| Compound | Case | Functional | Remark | Result |
|---|---|---|---|---|
| nitrogen incorporated in place of oxygen in an amorphous oxide of In, Ga and Zn in the atomic ratio 1:3:2 | at an O site with original bond lengths of 1.86 and 1.89 Å (Ga–O) and 2.19 Å (In–O) | HSE06 hybrid DFT | a learned potential made the glass; not checked against measurements, and a related check on crystals missed; a single hole may be bound too weakly; one site in one model; includes a lasting rearrangement of the glass | transition level below conduction band (+1/0) 0.80 eV; transition level above valence band (+1/0) 2.02 eV |
| self-trapped holes (peroxide, charge state +2) in amorphous In-Ga-O (In:Ga = 1:2) | in the few-Å vicinity of a VBM O atom, initially threefold coordinated (Ga 1.80 Å, In 2.13 Å, In 2.20 Å) | HSE06 hybrid DFT | a learned potential made the glass; not checked against measurements, and a related check on crystals missed; one site in one model | transition level below conduction band (+2/0) 1.69 eV; transition level above valence band (+2/0) 1.18 eV |